DFT (r2SCAN) gives V5Co (P2/m) a N(E) within ~0.4 eV of EF of 1.056 states/eV per atom.
PET-OMAD-S (machine-learned potential) gives Mg3YCu4 (P4/mmm) a volume per atom of 16.6 Å³ per atom.